{"compound": "InGaZnO₄ in a low-density amorphous state at 5.53 g/cm³", "system": "In atom (bonded to 5 O; 2.99 Å from the defect) at interstitial H (charge +1; as a hydroxyl; nearest metals In at 2.6 Å, Ga at 2.6 Å, In at 3.0 Å, Ga at 3.0 Å and Zn at 3.5 Å)", "method": "r2SCAN", "remark": "not checked against measurements; a learned potential made the glass; includes a lasting rearrangement of the glass; without the cell's charged background, about 0.2 eV higher per unit of positive charge; with the core hole its sign may differ", "In 1s binding energy shift in the initial-state approximation, relative to the In mean in the pristine film [eV]": 0.14, "In 1s binding energy shift in the initial-state approximation, relative to the same atom without the defect [eV]": 0.00}